DFT results

formula & space group & method & remark & result \\
\hline
Cs5Cl3Br2 & Cmmm & MACE-MPA-0 (machine-learned potential) & - & bulk modulus B$_{0}$ 14 GPa \\
fresnoite (Ba$_{2}$TiSi$_{2}$O$_{8}$) & - & r²SCAN & doubtful & hole effective mass m$_{h}$* harmonically averaged over directions 2.205 m_0 \\